First-principles data

We ran DFT-r2SCAN on Ir substituting for Zn in wurtzite zinc oxide (charge +3) and found that its Bader charge of O (mean over 3 atoms 1.9 Å from the defect's centre) is -1.00 e, its Bader charge of O (mean over 2 atoms 2.1 Å from the defect's centre) is -1.14 e, its Bader charge of Zn (mean over 3 atoms 3.1 Å from the defect's centre) is 1.27 e, its Bader charge of Zn (mean over 7 atoms 3.4 Å from the defect's centre) is 1.29 e and its Bader charge of Zn (one atom 5.3 Å from the defect's centre) is 1.23 e.

We ran optB88-vdW//rev-vdW-DF2 on the reaction Ru(dmbd)* → Ru(CH3C(CH)C(CH2)CH3)* + H* on Ru(0001) (dmbd: 2,3-dimethylbutadiene) (remark: the same calculation in rev-vdW-DF2 missed its lab check) and found that its activation barrier from the adsorbed reactant is 0.58 eV.

We ran TASK on N-decorated O vacancy near the interface of amorphous HfO₂ on amorphous InGaZn₄O₇ (0.2 Å into the amorphous HfO2 from interface 1) (remark: one site in one model; a metastable level in HSE06; the glass itself may hold the carrier; the same calculation in HSE06 missed its lab check) and found that its transition level above valence band of amorphous InGaZn4O7 (0/-1) is 0.98 eV.

We ran rev-vdW-DF2//PBE0-D3(BJ) on the gas-phase reaction Al(CH2CHCH2)(CH3)2 → Al(CH3) + CH3CH2CHCH2 (remark: not checked against measurements) and found that its reaction enthalpy at 298 K is 154.3 kJ/mol.

When MeSH adsorbed on bare Ir(111) (coverage 0.98 per nm², intact) is calculated with rev-vdW-DF2 (remark: the same calculation in r2SCAN+rVV10 missed its lab check), the adsorption energy (negative if bound) is -1.42 eV.

We ran DFT-r2SCAN on an O atom (bonded to 1 In, 1 Ga and 1 Zn at 1.89 to 2.05 Å) in InGaZnO₄ (amorphous, quench rate = 270 K/ps) (defect-free, quenched sample 4) (remark: such values missed their lab check; a learned potential made the glass) and found that its quadrupole coupling C_Q of ¹⁷O is -4.16 MHz and its field-gradient asymmetry η is 0.87.

We ran transition-state theory on rev-vdW-DF2//r2SCAN+rVV10 on (cyclopentadienyl)tris(dimethylamido)hafnium adsorbed on a full inhibitor layer of trichloro(propyl)silane (bound by Si(nPr)Cl3 + H* → SiC3H7Cl2* + HCl; 2.5 per nm²) on a-HfO₂ with a surface OH coverage of 6.7 per nm² (1.19 nm² cell, gas at 10 Pa) (remark: not checked against measurements; one patch of a glass that a learned potential made; with estimated vibrations) and found that its log10 of the equilibrium fractional coverage by the intact molecule, ignoring reactions (250 °C) is -9.1.

We ran ωB97M-V//PBE0-D3(BJ) on the gas-phase reaction cyclo[C(CHCH2)CHCHCHCHCH] → cyclo[C(CCH)CHCHCHCHCH] + H2 (remark: not checked against measurements) and found that its reaction enthalpy at 298 K is 177.4 kJ/mol.